DFT results

monoclinic Rh3VAs4 (space group Pm, no. 6); HSE06; formation energy -0.7 eV per atom
rhombohedral MgMn2GeO6 (space group R3, no. 146); r²SCAN (remark: not the ground state); net magnetic moment 0.8 μB per atom
NpCl3 (space group P63/m), +1.5% uniaxial strain along [0001]; r²SCAN; net magnetic moment 1.0 μB per atom
trigonal Y2Pt3PdAl2 (space group P3m1, no. 156), uniaxial strain ε = -1% along [0001]; vdW-DF2; calculated band gap 0.0 eV
Hf2Pt2S3Se5 (space group P3m1), +2% uniaxial strain along [1-100], other dimensions held; HSE06+D3; mean distance to the nearest neighbour 2.520 Å; shortest distance from S to its first shell of neighbours 2.418 Å; longest distance from S to its first shell of neighbours 2.546 Å
trigonal Al7Mn3 (space group P3m1, no. 156); r²SCAN; density of states within about 0.2 eV of the Fermi level 0.527 states/eV per atom; spin polarisation near the Fermi level -30.17 %; largest spin moment on one atom 3.598 μB
orthorhombic ordered Ba0.5Sr0.5Al2S4 (space group C222, no. 21), biaxial ε∥ = +2%, (100) plane; HSE06; calculated band gap 4.9 eV
orthorhombic CdSiAs2 (space group Fdd2, no. 43); PET-OMat-S (machine-learned potential); volume 25 Å³ per atom
tetragonal ordered LiMg0.5Cd0.5Sb (space group P-4m2, no. 115), in the Li2MgCdBi2 lattice; rMGGAC; hole mass (harmonic mean over directions) 0.271 m_e
CsCa2BiO5 (space group Immm); AM05; mean electron effective mass 0.54 electron masses
orthorhombic PdAu2 (space group Fmmm, no. 69); MVS; density of states within about 0.4 eV of the Fermi level 0.359 states/eV per atom
tetragonal Ag3SiTe4 (space group I-42m, no. 121); PET-OMat-S (machine-learned potential); lowest optical phonon at the zone centre (negative if imaginary) 31.87 cm⁻¹
cubic NaSrSnNbO6 (space group F-43m, no. 216); r²SCAN; volume 13 Å³ per atom
monoclinic Y4CoCuPd (space group P2/m, no. 10); SevenNet-l3i5 (machine-learned potential); volume 23 Å³ per atom
C11H12FIN4O3 (space group P1), at 1 GPa; HSE06+D3(BJ); calculated band gap 3.8 eV
trigonal InAl5As3P3 (space group P3m1, no. 156); HSE06; volume 22 Å³ per atom